Computed values

formula & symmetry & case & functional & remark & migration barrier Em (ε_biaxial = -2%, (001) plane) [eV] \\
\hline
wurtzite GaN & P63mc, No. 186 & diffusion of interstitial tungsten, path: the lowest for long-range travel within one plane, charge +3 & r2SCAN meta-GGA & a rival form or path lies close; the supercell may bias an open shell's anisotropy; it may have changed its form; not checked against measurements & 1.385 \\